Computed values

compound; symmetry; functional; ρλ figure of merit along the worst transport axis [×10⁻¹⁶ Ω m²]
orthorhombic LaLuNi2Al4; Amm2, orthorhombic; r2SCAN; 28.7